Computed values

Within ωB97X-D3(BJ), the transition state of the gas-phase protolysis Ni(CH2CHCH2)Cp + H2O2 → Ni(OOH)Cp + CH3CHCH2 (triplet path) is found to have a magnitude of the imaginary frequency of 1211 cm-1, a total Hirshfeld charge on the first reactant's atoms of 0.05 e and a net spin population on the first reactant's atoms of 1.90. an isolated Zn adatom on single-layer hexagonal BN (unreacted with the surface) was studied in r2SCAN+rVV10 (remark: this method missed its lab check), where its binding energy against the free atom (positive if bound) equals 0.14 eV. Within RPBE on r2SCAN geometries, an indium dopant on an aluminum site (In_{Al}) in titanium aluminum nitride (TiAlN2) (I4_1/amd) (an ordered alloy) (remark: not checked against measurements) is found to have a solution energy (against bulk In and bulk Al) of 4.57 eV. A cobalt interstitial defect (Co_{i}) in calcium fluoride (Fm-3m) was studied in HSE (remark: a lower state may be missing; a further charge may be stable; the carriers may be the host's own; a charge may not be stable; this method missed its lab check), where its highest stable charge equals 3 e.